Calculated properties

Co3PtSi4 (space group Amm2, No. 38), +1.5% biaxial strain in the (010) plane / DFT (PBEsol) / longest distance from Co to its first shell of neighbours: 2.839 Å / strain normal to the (010) plane: -1.912 %
CoVSi (space group Pnma, No. 62) / DFT (PBE) / longest distance from Co to its first shell of neighbours: 2.286 Å
CoCdF4 (space group Cmmm, No. 65) / DFT (PBEsol) / longest distance from Co to its first shell of neighbours: 2.077 Å
Ru5CoLu2B4 (space group Cmmm, No. 65), +1% biaxial strain in the (010) plane / DFT (PBEsol) / longest distance from Co to its first shell of neighbours: 2.109 Å / strain normal to the (010) plane: -0.905 %
Ni3Co5Fe8 (space group P2/m, No. 10), +0.8% biaxial strain in the (001) plane / DFT (PBE) / longest distance from Co to its first shell of neighbours: 3.094 Å / strain normal to the (001) plane: -0.849 %
NiCoGeSi (space group Pmm2, No. 25) / DFT (PBEsol) / longest distance from Co to its first shell of neighbours: 2.974 Å
AlCoMoTi (space group Pmmm, No. 47), +3% biaxial strain in the (010) plane / DFT (PBE) / longest distance from Co to its first shell of neighbours: 3.301 Å / strain normal to the (010) plane: -2.711 %
Co3Ni2Si10 (space group Immm) / DFT (PBEsol) / longest distance from Co to its first shell of neighbours: 2.303 Å
CoNi2Si6 (space group Immm), +1.5% uniaxial strain along [100] / DFT (PBEsol) / longest distance from Co to its first shell of neighbours: 2.317 Å / mean transverse strain: -0.411 %
NiCoTi2Ge2 (space group Pmn2_1, No. 31), +2.4% biaxial strain in the (001) plane / DFT (PBE) / longest distance from Co to its first shell of neighbours: 2.429 Å / strain normal to the (001) plane: -2.001 %
CoNi3Si8 (space group Cmmm) / DFT (PBEsol) / longest distance from Co to its first shell of neighbours: 2.301 Å
FeCoMnNi (space group Pmmm), +1% uniaxial strain along [100] / DFT (PBEsol) / longest distance from Co to its first shell of neighbours: 2.457 Å / mean transverse strain: -0.337 %